Calculated properties

Q: What does r2SCAN on HSE06 geometries give for Cd_Ga–Fe_Ga in wurtzite gallium mononitride [P63mc, hexagonal] (charge -1, spin 5/2, about Cs symmetry, nucleus: Ga with 4 N at 1.90 to 1.96 Å, 3.2 Å from the atom with the most spin, mean of 2 alike) (remark: the isotropic part lacks core polarization; in a test radical the isotropic part was over 25% off the all-electron value)?
A: The ⁶⁹Ga isotropic hyperfine coupling is 10.8 MHz and the dipolar hyperfine coupling T(⁶⁹Ga) (A∥ = A_iso + 2T) is 1.52 MHz.

Task: estimate the PBEsol on HSE06 geometries result for Mg on Ga's site next to Si on Ga's site in beta-Ga2O3 [C2/m] (charge +1, spin 1/2, on the Ga site with 4 O at a mean 1.84 Å and the Ga site with 6 O at a mean 2.00 Å, about C1 symmetry, nucleus: Ga with 4 O at 1.83 to 1.87 Å, 4.36 Å from the atom with the most spin) (remark: the isotropic part lacks core polarization).
Answer: ⁶⁹Ga isotropic hyperfine coupling -7.55 MHz and dipolar hyperfine coupling T(⁶⁹Ga) (A∥ = A_iso + 2T) 1.21 MHz

Task: estimate the PBEsol on HSE06 geometries result for C_As–V_As in cubic gallium monoarsenide (charge +1, spin 1/2, about Cs symmetry, nucleus: Ga with 3 As at 2.44 to 2.45 Å, with the most spin) (remark: this charge is never the stable one; the isotropic part lacks core polarization).
Answer: ⁶⁹Ga isotropic hyperfine coupling 468 MHz and dipolar hyperfine coupling T(⁶⁹Ga) (A∥ = A_iso + 2T) 54.4 MHz